Q: What does GAM give for IrNi6 [R-3m]?
A: The DOS within ~0.2 eV of EF is 1.663 states/eV per atom, the spin polarisation near the Fermi level is -74.46 % and the maximum site-projected spin moment is 0.799 Bohr magnetons.

Task: estimate the GGA-PBEsol result for Co3 Ir2 Si5 [C2/m, #12] (-1.6% [100] uniaxial strain).
Answer: DOS within ~0.2 eV of EF 0.519 states/eV per atom, strain-induced change in total energy 1.625 meV atom⁻¹ and tension-positive uniaxial stress -2.658 GPa

Q: What does r²SCAN give for Mn1 Ru1 [Imma, #74]?
A: The DOS within ~0.2 eV of EF is 0.710 states/eV per atom, the Fermi velocity averaged over the Fermi surface is 3.561 10⁵ m/s, the spin polarisation near the Fermi level is 17.81 % and the maximum site-projected spin moment is 3.631 Bohr magnetons.

Q: What does r²SCAN give for La2 Mn1 Ni3 Sn4 [P-4m2, #115] (remark: not the ground state)?
A: The DOS within ~0.2 eV of EF is 0.567 states/eV per atom, the spin polarisation near the Fermi level is -6.94 % and the maximum site-projected spin moment is 4.063 Bohr magnetons.

Task: estimate the r2SCAN+D3(BJ) result for I6 Nb1 Zr1 [P-31m, #162] (remark: doubtful: a missing or small moment may come from starting with too little spin, or none).
Answer: DOS within ~0.2 eV of EF 0.930 states/eV per atom

Q: What does r²SCAN give for Ge1 Si2 [Cmcm, #63]?
A: The DOS within ~0.2 eV of EF is 0.400 states/eV per atom.

Task: estimate the MS-PBEl result for Hf2CoAl4 [Cm] (on the lattice of Ti2CoAl4).
Answer: DOS within ~0.2 eV of EF 0.620 states/eV per atom

Q: What does MN15-L give for Mn3Co4Pt [P-4m2] (remark: doubtful)?
A: The DOS within ~0.2 eV of EF is 0.643 states/eV per atom, the spin polarisation near the Fermi level is -46.05 % and the maximum site-projected spin moment is 4.074 Bohr magnetons.